Calculated properties

G0W0 with spin-orbit coupling gives InGeS3 in P-31m a computed bandgap of 2.16 eV.
r2SCAN+rVV10 gives a (101)-oriented surface of Cd3PdRb in Imma a specific surface energy of 0.56 J/m^2.
r2SCAN0 predicts that RhHf7P16O56 in P1 has an E_f of -2.83 eV atom⁻¹.
HSE06 with spin-orbit coupling where it matters, at 300 K gives Ba2SrUO6 in R-3 a conduction-band DOS effective mass from HSE06 of 42.70 mₑ.
r2SCAN+rVV10 predicts that BiSb3O4Br4 in Amm2 has an average volume per atom of 20.2 Å^3/atom.
r2SCAN gives a (01-13)-oriented surface of V3TiC2As2 in P3m1 a specific surface energy of 1.82 J/m^2.
r2SCAN predicts that the (201) surface of TaNi3 in Pmmn (no spin) has an E_vac − EF of 4.75 eV.
r2SCAN gives Zn4Rh2La in I4/mmm an incompressibility of 125 GPa.
HSE06 with spin-orbit coupling where it matters, at 300 K gives beta-InSe in P63/mmc (carriers: electrons) a conduction-band DOS effective mass from HSE06 of 0.13 mₑ.
r2SCAN predicts that PdAl2 in Fm-3m has a degree of current spin polarization (negative when minority-spin dominated) of 0.00 %, a minimum plasma frequency over all directions of 8.55 eV, a free-carrier plasma frequency along the direction where it is highest of 8.55 eV, a ρλ figure of merit of 7.9 10⁻¹⁶ Ω m², a ρλ figure of merit along the optimum axis of 7.9 10⁻¹⁶ Ω m² and a ρ0λ along the worst transport axis of 7.9 10⁻¹⁶ Ω m².
r2SCAN predicts that a (301)-oriented surface of sillenite Bi12SiO20 has a specific surface energy of 0.58 J/m^2.
an optimally tuned hybrid with spin-orbit coupling gives SnTlPS4 in Pna21 a computed bandgap of 2.41 eV.